First-principles data

Crystal, Case, Functional, Remark, Result
SiGe (F-43m) with Sn on 3.7% of the Ge sites (8.7×10²⁰ cm⁻³), "ordered alloy, periodic array of neutral dopants, at the undoped r2SCAN lattice, no spin-orbit coupling", LAK on r2SCAN geometries, not checked against measurements, Ω_cell × rms electron–dopant matrix element Mkk′ for k and k′ 1.07 Å⁻¹ apart at 0.12 eV from the band edge 5 eV Å³
Si3Ge (P-4m2) containing 1.5×10²¹ cm⁻³ of substitutional P_Ge (12.5% of the Ge sublattice), "ordered alloy, periodic array of neutral dopants, at the undoped r2SCAN lattice, no spin-orbit coupling", r2SCAN meta-GGA, not checked against measurements, Ω_cell × rms electron–dopant matrix element Mkk′ for k and k′ 1.14 Å⁻¹ apart at 0.20 eV from the band edge 25 eV Å³
β-Ga2O3 (C2/m) with Mo on 1.67% of the Ga sites (6.3×10²⁰ cm⁻³), "periodic array of neutral dopants, site beside 6 O, at the undoped r2SCAN lattice, no spin-orbit coupling", r2SCAN meta-GGA, not checked against measurements, Ω_cell × rms electron–dopant matrix element Mkk′ for k and k′ 0.56 Å⁻¹ apart at 0.92 eV from the band edge 31 eV Å³
Si3Ge (P-4m2) with Sb on 6.25% of the Ge sites (7.5×10²⁰ cm⁻³), "ordered alloy, periodic array of neutral dopants, at the undoped r2SCAN lattice, no spin-orbit coupling", LAK on r2SCAN geometries, not checked against measurements, Ω_cell × rms electron–dopant matrix element Mkk′ for k and k′ 0.57 Å⁻¹ apart at 0.21 eV from the band edge 4 eV Å³